Simulation summary

When the gas-phase dissociation HfF4(OMe2) → HfF3(OMe2) + F is calculated with r²SCAN-D4//ωB97X-D3(BJ) (remark: not checked against measurements), the bond cleavage energy at 0 K is 6.99 eV.
When the SbF + H channel of gas-phase SbHF dissociation is calculated with B2GP-PLYP-D3(BJ)//ωB97X-D3(BJ) (remark: not checked against measurements), the bond cleavage energy at 0 K is 2.47 eV.
When the BH + H channel of gas-phase BH$_{2}$ dissociation is calculated with r²SCAN-D4//ωB97X-D3(BJ) (remark: not checked against measurements), the bond cleavage energy at 0 K is 3.92 eV.
When the gas-phase dissociation HfEt(NMe2) → Hf(NMe2) + C2H5 is calculated with B2GP-PLYP-D3(BJ)//ωB97X-D3(BJ) (remark: not checked against measurements; the spin-orbit correction may lower a closed shell slightly too much), the bond cleavage energy at 0 K is 2.81 eV.
When the CHCl + Br channel of gas-phase CHClBr dissociation is calculated with r²SCAN-D4//ωB97X-D3(BJ) (remark: not checked against measurements; a ground state's spin is unsure), the bond cleavage energy at 0 K is 3.15 eV.
We ran PBE0-D3(BJ)//ωB97X-D3(BJ) on the gas-phase dissociation WO2(OMe) → WO2 + OCH3 (remark: not checked against measurements) and found that its bond cleavage energy at 0 K is 4.80 eV.
When the gas-phase dissociation MoCl(PMe3) → MoCl + PMe3 is calculated with PBE0-D3(BJ)//ωB97X-D3(BJ) (remark: not checked against measurements), the bond cleavage energy at 0 K is 1.75 eV.
When the gas-phase dissociation IrBr(CO)2 → IrBr(CO) + CO is calculated with CCSD(T)//ωB97X-D3(BJ) (remark: not checked against measurements; includes a large, rough spin-orbit shift), the bond cleavage energy at 0 K is 2.57 eV.
When MoBr$_{2}$(CO)$_{3}$(g) dissociating to MoBr$_{2}$(CO)$_{2}$(g) and CO(g) is calculated with PBE0-D3(BJ)//ωB97X-D3(BJ) (remark: not checked against measurements; a ground state's spin is unsure), the bond cleavage energy at 0 K is 1.11 eV.
When the gas-phase dissociation InMe3(OMe2) → InMe3 + Me2O is calculated with ωB97M-V//ωB97X-D3(BJ) (remark: not checked against measurements), the bond cleavage energy at 0 K is 0.54 eV.
We ran CCSD(T)//ωB97X-D3(BJ) on the GaCl(NH$_{2}$) + Cl channel of gas-phase GaCl$_{2}$(NH$_{2}$) dissociation (remark: not checked against measurements) and found that its bond cleavage energy at 0 K is 4.38 eV.
We ran PBE0-D3(BJ)//ωB97X-D3(BJ) on the gas-phase dissociation AlMe2(OtBu) → AlMe2 + OtBu (remark: not checked against measurements) and found that its bond cleavage energy at 0 K is 4.81 eV.
When the gas-phase dissociation MoFCl → MoF + Cl is calculated with r²SCAN-D4//ωB97X-D3(BJ) (remark: not checked against measurements), the bond cleavage energy at 0 K is 4.07 eV.
We ran ωB97M-V//ωB97X-D3(BJ) on the gas-phase dissociation GeMe3(vinyl) → GeMe3 + C2H3 (remark: not checked against measurements) and found that its bond cleavage energy at 0 K is 3.78 eV.
When the dissociation of gaseous (MgF$_{2}$)2 into its monomers is calculated with ωB97M-V//ωB97X-D3(BJ) (remark: not checked against measurements), the bond cleavage energy at 0 K is 2.52 eV.
When the gas-phase dissociation BMe2(O2CH) → BMe(O2CH) + CH3 is calculated with B2GP-PLYP-D3(BJ)//ωB97X-D3(BJ) (remark: not checked against measurements), the bond cleavage energy at 0 K is 3.36 eV.
When Ru(PF$_{3}$)$_{3}$(g) dissociating to Ru(PF$_{3}$)$_{2}$(g) and PF$_{3}$(g) is calculated with B2GP-PLYP-D3(BJ)//ωB97X-D3(BJ) (remark: not checked against measurements; a ground state's spin is unsure), the bond cleavage energy at 0 K is 2.05 eV.
When the RuI$_{3}$ + I channel of gas-phase RuI$_{4}$ dissociation is calculated with PBE0-D3(BJ)//ωB97X-D3(BJ) (remark: not checked against measurements; includes a large, rough spin-orbit shift), the bond cleavage energy at 0 K is 1.74 eV.
When Ta(SH)$_{4}$(g) dissociating to Ta(SH)$_{3}$(g) and SH(g) is calculated with ωB97M-V//ωB97X-D3(BJ) (remark: not checked against measurements; a ground state's spin is unsure), the bond cleavage energy at 0 K is 3.66 eV.
When BH$_{3}$(OH$_{2}$)(g) dissociating to BH$_{3}$(g) and H$_{2}$O(g) is calculated with PBE0-D3(BJ)//ωB97X-D3(BJ) (remark: not checked against measurements), the bond cleavage energy at 0 K is 0.55 eV.
When W(CO)$_{2}$(NO)(g) dissociating to W(CO)(NO)(g) and CO(g) is calculated with r²SCAN-D4//ωB97X-D3(BJ) (remark: not checked against measurements), the bond cleavage energy at 0 K is 2.29 eV.
When the gas-phase dissociation WCl5(NHMe) → WCl5 + NHMe is calculated with PBE0-D3(BJ)//ωB97X-D3(BJ) (remark: not checked against measurements), the bond cleavage energy at 0 K is 2.19 eV.
We ran CCSD(T)//ωB97X-D3(BJ) on WCl$_{3}$(NH$_{2}$)(g) dissociating to WCl$_{3}$(g) and NH$_{2}$(g) (remark: not checked against measurements) and found that its bond cleavage energy at 0 K is 3.55 eV.
When the gas-phase dissociation CuCp(C2Me2) → CuCp + MeC≡CMe (C2Me2: 2-butyne) is calculated with B2GP-PLYP-D3(BJ)//ωB97X-D3(BJ) (remark: not checked against measurements), the bond cleavage energy at 0 K is 1.82 eV.
When the gas-phase dissociation Ru(CO)4(PMe3) → Ru(CO)3(PMe3) + CO is calculated with ωB97M-V//ωB97X-D3(BJ) (remark: not checked against measurements), the bond cleavage energy at 0 K is 1.44 eV.
We ran r²SCAN-D4//ωB97X-D3(BJ) on the gas-phase dissociation Ga(allyl)Me → GaMe + allyl (remark: not checked against measurements) and found that its bond cleavage energy at 0 K is 0.80 eV.
When the gas-phase dissociation ZnCpEt → ZnCp + C2H5 is calculated with PBE0-D3(BJ)//ωB97X-D3(BJ) (remark: not checked against measurements), the bond cleavage energy at 0 K is 2.69 eV.
We ran ωB97M-V//ωB97X-D3(BJ) on the gas-phase dissociation SnMe3(vinyl) → SnMe2(vinyl) + CH3 (remark: not checked against measurements) and found that its bond cleavage energy at 0 K is 2.97 eV.
When the gas-phase dissociation AcOnBu → CH3CH2CH2CHOC(O)CH3 + H (parent molecule: butyl acetate) is calculated with ωB97M-V//ωB97X-D3(BJ) (remark: not checked against measurements), the bond cleavage energy at 0 K is 4.13 eV.
We ran PBE0-D3(BJ)//ωB97X-D3(BJ) on the gas-phase dissociation AlF2Cl → AlFCl + F (remark: not checked against measurements) and found that its bond cleavage energy at 0 K is 6.34 eV.
When the gas-phase dissociation MoCpMe(CO)3 → MoMe(CO)3 + Cp is calculated with ωB97M-V//ωB97X-D3(BJ) (remark: not checked against measurements), the bond cleavage energy at 0 K is 4.22 eV.
We ran ωB97M-V//ωB97X-D3(BJ) on the gas-phase dissociation RuCp(allyl)(CO) → Ru(allyl)(CO) + Cp (remark: not checked against measurements) and found that its bond cleavage energy at 0 K is 4.29 eV.